Crystal	Space group	Theory	Electronic density of states near the Fermi level (within about 0.2 eV) [states/eV per atom]
CaHf2Pt3	P4/mmm	r2SCAN	0.542